First-principles data

* HfAg2Rb2Te4 in C2/m, +2% biaxial strain in the (001) plane: DFT-r2SCAN lattice constant a 16.77 Å, lattice constant b 4.454 Å, lattice constant c 8.515 Å, density 6.021 g/cm³, mean distance to the nearest neighbour 3.055 Å, shortest distance from Hf to its first shell of neighbours 2.933 Å
* TaRuPb2O6 in P4/mmm, +1% biaxial strain in the (110) plane: DFT-r2SCAN lattice constant a 4.023 Å, lattice constant c 8.102 Å, density 10.04 g/cm³, mean distance to the nearest neighbour 2.134 Å, shortest distance from Pb to its first shell of neighbours 2.676 Å, longest distance from Pb to its first shell of neighbours 3.045 Å
* NbW2CN2 in Amm2: DFT-r2SCAN lattice constant a 2.846 Å, lattice constant b 2.917 Å, lattice constant c 15.16 Å, density 13.21 g/cm³, mean distance to the nearest neighbour 2.196 Å, shortest distance from N to its first shell of neighbours 2.199 Å
* Bi2AgAu2Ni3 in Amm2: DFT-r2SCAN lattice constant a 4.123 Å, lattice constant b 6.605 Å, lattice constant c 10.56 Å, density 12.66 g/cm³, mean distance to the nearest neighbour 2.686 Å
* C4H20B4Cl2N2O6 in P-1, +0.8% uniaxial strain along [010]: HSE06+D3 lattice constant a 5.243 Å, lattice constant b 8.628 Å, lattice constant c 9.163 Å, density 1.411 g/cm³, mean distance to the nearest neighbour 1.152 Å, shortest distance from H to its first shell of neighbours 0.982 Å
* ordered In0.5Al0.5Se in I-42d: DFT-HSE06 lattice constant a 7.227 Å, lattice constant c 8.624 Å, density 4.420 g/cm³, mean distance to the nearest neighbour 2.607 Å, shortest distance from Al to its first shell of neighbours 2.395 Å, longest distance from Al to its first shell of neighbours 2.395 Å
* Ga3AlAs4 in P3m1: DFT-r2SCAN lattice constant a 3.998 Å, lattice constant c 13.18 Å, density 4.877 g/cm³, mean distance to the nearest neighbour 2.453 Å
* Pb8S5SeTe2 in P2/m: DFT-HSE06 lattice constant a 7.511 Å, lattice constant b 4.337 Å, lattice constant c 14.38 Å, density 7.746 g/cm³, mean distance to the nearest neighbour 3.016 Å, β of the conventional cell 99.97 °
* 4H-GeC, -4.5% uniaxial strain along [0001]: DFT-r2SCAN lattice constant a 3.242 Å, lattice constant c 10.10 Å, density 6.117 g/cm³, mean distance to the nearest neighbour 1.925 Å, shortest distance from C to its first shell of neighbours 1.920 Å, longest distance from C to its first shell of neighbours 1.966 Å
* SrBa2Br6 in P-62m: DFT-r2SCAN lattice constant a 8.493 Å, lattice constant c 4.707 Å, density 4.754 g/cm³, mean distance to the nearest neighbour 3.280 Å
* Ni4Pt5 in C2/m: DFT-PBEsol lattice constant a 8.402 Å, lattice constant b 3.722 Å, lattice constant c 7.976 Å, density 17.00 g/cm³, mean distance to the nearest neighbour 2.611 Å, β of the conventional cell 108.6 °
* LiSr2AuO4 in P4/mmm, +2% biaxial strain in the (001) plane: DFT-HSE06 lattice constant a 5.823 Å, lattice constant c 3.401 Å, density 6.381 g/cm³, mean distance to the nearest neighbour 2.192 Å, shortest distance from Li to its first shell of neighbours 2.097 Å, longest distance from Li to its first shell of neighbours 2.097 Å
* Ru2YBP in Cmcm: DFT-PBEsol lattice constant a 3.828 Å, lattice constant b 10.94 Å, lattice constant c 7.016 Å, density 7.525 g/cm³, mean distance to the nearest neighbour 2.165 Å
* ZrPt2S2Se4 in P3m1: r2SCAN+D3(BJ) lattice constant a 3.688 Å, lattice constant c 16.49 Å, density 7.364 g/cm³, mean distance to the nearest neighbour 2.518 Å
* ZrSc4N5 in I4/m: DFT-r2SCAN lattice constant a 7.137 Å, lattice constant c 4.510 Å, density 4.930 g/cm³, mean distance to the nearest neighbour 2.246 Å, shortest distance from N to its first shell of neighbours 2.245 Å, longest distance from N to its first shell of neighbours 2.268 Å
* Cs2CaMn2Te4 in C2/m, +1.6% biaxial strain in the (010) plane: DFT-r2SCAN lattice constant a 17.51 Å, lattice constant b 4.526 Å, lattice constant c 9.156 Å, density 4.475 g/cm³, mean distance to the nearest neighbour 3.030 Å, shortest distance from Te to its first shell of neighbours 2.692 Å